Calculated properties

We ran isotropic Eliashberg theory in r²SCAN on Ga$_2$LaNi (space group No. 12) and found that its isotropic Eliashberg T$_c$ (r2SCAN) is 4.7 K.

When Nb3Os (Pm-3n) is measured, the superconducting temperature is 1 K (A15). We ran isotropic Eliashberg theory in r²SCAN on A15 Nb$_3$Os (space group No. 223) and found that its isotropic Eliashberg T$_c$ (r2SCAN) is 1.7 K.

We ran isotropic Eliashberg theory in r²SCAN on GeRh$_2$ (space group No. 225) and found that its isotropic Eliashberg T$_c$ (r2SCAN) is 0.1 K.

We ran isotropic Eliashberg theory in r²SCAN on Zr5SnTe2 (space group I4/mcm) and found that its isotropic Eliashberg T$_c$ (r2SCAN) is 8.2 K.

We ran isotropic Eliashberg theory in r²SCAN on B4CN2 (space group Imma) and found that its isotropic Eliashberg T$_c$ (r2SCAN) is 0.0 K.

Experiment gives Ga3Lu (Pm-3m) a superconducting temperature of 2.3 K. We ran isotropic Eliashberg theory in r²SCAN on Ga$_3$Lu (space group No. 221) and found that its isotropic Eliashberg T$_c$ (r2SCAN) is 2.2 K.

We ran isotropic Eliashberg theory in r²SCAN on B$_6$LiScTi (space group No. 183) and found that its isotropic Eliashberg T$_c$ (r2SCAN) is 4.0 K.

When HoYRu2B4 (space group Pmn21, #31) is calculated with isotropic Eliashberg theory in r²SCAN, the isotropic Eliashberg T$_c$ (r2SCAN) is 21.8 K.

We ran isotropic Eliashberg theory in r²SCAN on InNb$_4$Ti$_2$Zr (space group No. 123) and found that its isotropic Eliashberg T$_c$ (r2SCAN) is 8.9 K.

We ran isotropic Eliashberg theory in r²SCAN on Hf2NbC3 (space group P-3m1) and found that its isotropic Eliashberg T$_c$ (r2SCAN) is 3.1 K.

We ran isotropic Eliashberg theory in r²SCAN on CrB-type ScSi and found that its isotropic Eliashberg T$_c$ (r2SCAN) is 0.0 K.

When Be$_4$C$_5$Si$_2$ (space group No. 164) is calculated with isotropic Eliashberg theory in r²SCAN, the isotropic Eliashberg T$_c$ (r2SCAN) is 9.3 K.

When LuScMo2C4 (space group P-3m1) is calculated with isotropic Eliashberg theory in r²SCAN, the isotropic Eliashberg T$_c$ (r2SCAN) is 31.6 K.

We ran isotropic Eliashberg theory in r²SCAN on Ac$_3$Pd$_4$ (space group No. 148) and found that its isotropic Eliashberg T$_c$ (r2SCAN) is 0.2 K.

When ScTa4C4 (space group I4/m) is calculated with isotropic Eliashberg theory in r²SCAN, the isotropic Eliashberg T$_c$ (r2SCAN) is 0.0 K.

We ran isotropic Eliashberg theory in r²SCAN on Be$_{15}$LiPd$_2$ (space group No. 187) and found that its isotropic Eliashberg T$_c$ (r2SCAN) is 0.0 K.

We ran isotropic Eliashberg theory in r²SCAN on HoOsB2 (space group Pnma) and found that its isotropic Eliashberg T$_c$ (r2SCAN) is 3.8 K.

We ran isotropic Eliashberg theory in r²SCAN on V3MoN4 (space group P-6m2) and found that its isotropic Eliashberg T$_c$ (r2SCAN) is 0.0 K.

When PrPd4Te2 (space group P42/mnm, #136) is calculated with isotropic Eliashberg theory in r²SCAN, the isotropic Eliashberg T$_c$ (r2SCAN) is 1.3 K.

We ran isotropic Eliashberg theory in r²SCAN on Al$_3$Mg$_2$Ni (space group No. 194) and found that its isotropic Eliashberg T$_c$ (r2SCAN) is 0.0 K.

In the lab, Ti2InC (P63/mmc) shows a superconducting temperature of 3.1 K. When Ti2InC (space group P63/mmc) is calculated with isotropic Eliashberg theory in r²SCAN, the isotropic Eliashberg T$_c$ (r2SCAN) is 0.0 K.

We ran isotropic Eliashberg theory in r²SCAN on Ti3Nb9AlSb3 (space group R3) and found that its isotropic Eliashberg T$_c$ (r2SCAN) is 16.3 K.

When BaNb$_6$S$_8$ (space group No. 174) is calculated with isotropic Eliashberg theory in r²SCAN, the isotropic Eliashberg T$_c$ (r2SCAN) is 0.0 K.

When Ge$_2$Pb$_2$Tm$_5$ (space group No. 64) is calculated with isotropic Eliashberg theory in r²SCAN, the isotropic Eliashberg T$_c$ (r2SCAN) is 0.0 K.